With LAK on r2SCAN geometries, we obtain for an O atom (bonded to 2 In and 2 Zn at 1.92 to 2.21 Å) in low-density amorphous structure of InGaZnO4 at 5.53 grams per cubic centimetre (quenched sample no. 7, free of defects) (remark: such values missed their lab check; a learned potential made the glass) a quadrupole coupling C_Q of ¹⁷O of -1.11 MHz.